First-principles data

Compound; Space group; System; Theory; Electron effective mass m* [m_0]; experiment
B3 silver bromide; -; +1.5% (001) biaxial strain, out-of-plane dimension fixed; PBEsol+D3(BJ); 0.17; unstrained AgBr (Fm-3m): electron mass 0.2875 m_e (polaron mass, extrapolated to 0 K, cyclotron resonance)
La2HfN2O2; P-6m2; -; PBE; 0.90; -
ordered Sn0.25Si0.75C; P-43m, no. 215; -; GFN1-xTB (tight binding); 0.52; -
nickel germanate (Ni2GeO4); Fd-3m, no. 227; +1.5% (001) biaxial strain, out-of-plane dimension fixed; r2SCAN; 0.34; -
Li4SrN2; I41/amd, no. 141; -; PBEsol+D3(BJ); 0.26; -
tin disulfide (SnS2); Fd-3m, no. 227; +2.25% (001) biaxial strain; PBE; 0.46; -
MgZnSSe; P3m1, no. 156; at 1.5 GPa; rev-vdW-DF2; 0.18; -
LuNaSSe; I41md, no. 109; -; r2SCAN; 0.37; -